Calculated properties

Cu$_{4}$CoTi in F$\bar{4}$3m, on the lattice of ZrCoCu4
functional: PBEsol
remark: doubtful
D(E) averaged from about 0.2 eV below to about 0.2 eV above E$_{F}$: 0.983 states/eV per atom
spin polarization around the Fermi energy: -30.74 %
largest local spin magnetic moment μ$_{spin}$: 1.175 μ_B

Co$_{8}$RhPt in P4/m, +3% biaxial strain in the (001) plane
functional: r2SCAN
D(E) averaged from about 0.2 eV below to about 0.2 eV above E$_{F}$: 0.862 states/eV per atom
spin polarization around the Fermi energy: -68.34 %
largest local spin magnetic moment μ$_{spin}$: 2.000 μ_B
direction-averaged in-plane stress σ$_{ip}$ (positive for tension): 3.112 GPa

calcium iridate (CaIrO$_{3}$) in P6$_{3}$22, +0.5% biaxial strain in the (0001) plane
functional: r2SCAN
D(E) averaged from about 0.2 eV below to about 0.2 eV above E$_{F}$: 0.546 states/eV per atom
E$_{strain}$: 0.486 meV atom⁻¹
direction-averaged in-plane stress σ$_{ip}$ (positive for tension): 0.906 GPa

CdPb$_{2}$SSe$_{2}$ in I4mm, +1.6% biaxial strain in the (001) plane, other dimensions held
functional: LDA
D(E) averaged from about 0.2 eV below to about 0.2 eV above E$_{F}$: 0.085 states/eV per atom

GeSeTe, sheet
functional: SOGGA
D(E) averaged from about 0.2 eV below to about 0.2 eV above E$_{F}$: 0.581 states/eV per atom

1T-vanadium(IV) telluride, +1% uniaxial strain along [0001]
functional: r2SCAN+rVV10
D(E) averaged from about 0.2 eV below to about 0.2 eV above E$_{F}$: 0.719 states/eV per atom
⟨v$_{F}$⟩: 2.443 10⁵ m/s
spin polarization around the Fermi energy: 73.48 %
largest local spin magnetic moment μ$_{spin}$: 1.614 μ_B
E$_{strain}$: 0.171 meV atom⁻¹
uniaxial stress (+ tensile, − compressive): 0.225 GPa

Ta$_{3}$C in Cmcm
functional: r2SCAN
D(E) averaged from about 0.2 eV below to about 0.2 eV above E$_{F}$: 0.425 states/eV per atom

PdCaP in P6$_{3}$/mmc, -2% biaxial strain in the (10-10) plane
functional: vdW-DF-C09
D(E) averaged from about 0.2 eV below to about 0.2 eV above E$_{F}$: 0.639 states/eV per atom